Calculated properties

Crystal & Space group & Functional & Result \\
\hline
C3H5BrCuN3S & P21/c & r2SCAN+rVV10 shifted to the HSE06 gap & b-axis refractive index at 589 nm 1.81; principal refractive index at 589 nm (9° from a) 1.85; refractive index at 589 nm nearly normal to the ab plane 2.08 \\
TbTmSi2O7 & #5 & r2SCAN shifted to the HSE06 gap & RI at 589 nm (4° from the c axis) 1.69; b-axis refractive index at 589 nm 1.74; 589 nm index of refraction with vibration direction approximately normal to (100) 1.75 \\
Cs2FeCuH6 & P-3m1 & r2SCAN shifted to the HSE06 gap & index of refraction at 589 nm for light polarized perpendicular to the c-axis 1.89; refractive index for 589 nm light polarised parallel to the c-axis 2.51 \\
RaGa2As2O7 & #155 & r2SCAN shifted to the HSE06 gap & index of refraction at 589 nm for light polarized perpendicular to the c-axis 1.79; refractive index for 589 nm light polarised parallel to the c-axis 1.73 \\
Na2Ge2Se5 & #33 & r2SCAN+rVV10 shifted to the HSE06 gap & refractive index along the a axis at 589 nm 2.62; b-axis refractive index at 589 nm 2.63; refractive index for 589 nm light polarised parallel to the c-axis 2.78 \\
C6H8NO3P & #4 & r2SCAN+rVV10 shifted to the HSE06 gap & 589 nm index of refraction with vibration direction approximately normal to (100) 1.60; b-axis refractive index at 589 nm 1.77; RI at 589 nm (4° from the c axis) 1.86 \\
CaCuTi(PO4)3 & #161 & r2SCAN shifted to the HSE06 gap & index of refraction at 589 nm for light polarized perpendicular to the c-axis 2.39; refractive index for 589 nm light polarised parallel to the c-axis 2.45 \\
Na3Ac2PuSe6 & #12 & r2SCAN+rVV10 shifted to the HSE06 gap & refractive index at 589 nm nearly normal to the ab plane 2.15; b-axis refractive index at 589 nm 2.28; principal refractive index at 589 nm (3° from a) 2.29 \\
InRuSbO6 & #102 & r2SCAN shifted to the HSE06 gap & index of refraction at 589 nm for light polarized perpendicular to the c-axis 2.31; refractive index for 589 nm light polarised parallel to the c-axis 2.52 \\
AuSnF6 & #2 & r2SCAN+rVV10 shifted to the HSE06 gap & n (λ = 589 nm, E at 57° to b) 1.57; principal refractive index at 589 nm (27° from a) 1.67; RI at 589 nm (13° from the c axis) 1.69 \\
C17H13ClFNO3 & #2 & r2SCAN+rVV10 shifted to the HSE06 gap & principal refractive index at 589 nm (30° from a) 1.62; RI at 589 nm (39° from the c axis) 1.84; n (λ = 589 nm, E at 9° to b) 1.90 \\
PbZrGeO5 & #15 & r2SCAN shifted to the HSE06 gap & refractive index along the a axis at 589 nm 2.07; refractive index n for 589 nm light polarised normal to (001) 2.10; b-axis refractive index at 589 nm 2.11 \\
SrCaBiSbO6 & #16 & r2SCAN shifted to the HSE06 gap & refractive index along the a axis at 589 nm 2.16; b-axis refractive index at 589 nm 2.16; refractive index for 589 nm light polarised parallel to the c-axis 2.15 \\
C6H14O5 & #4 & r2SCAN+rVV10 shifted to the HSE06 gap & RI at 589 nm (22° from the c axis) 1.56; principal refractive index at 589 nm (18° from a) 1.57; b-axis refractive index at 589 nm 1.58 \\
FrNpSe2 & P63/mmc & r2SCAN+rVV10 shifted to the HSE06 gap & index of refraction at 589 nm for light polarized perpendicular to the c-axis 2.73; refractive index for 589 nm light polarised parallel to the c-axis 2.45 \\
KVO2(IO3)2·H2O & #19 & r2SCAN shifted to the HSE06 gap & refractive index along the a axis at 589 nm 1.91; b-axis refractive index at 589 nm 1.97; refractive index for 589 nm light polarised parallel to the c-axis 2.00 \\